Computed values

We ran MACE-MPA-0 (machine-learned potential) on a sheet of niobium diselenide (NbSe2) (isotropic in-plane strain of -0.75%) and found that its strain energy is 1.114 meV per atom and its average in-plane stress (tensile positive) is -0.681 N/m. When trigonal ordered Cd0.5Zn0.5Se (P3m1) (under biaxial strain of +1% in the (0001) plane) is calculated with DFT (PBEsol), the lowest zone-center optical phonon frequency (negative if imaginary) is 40.18 1/cm.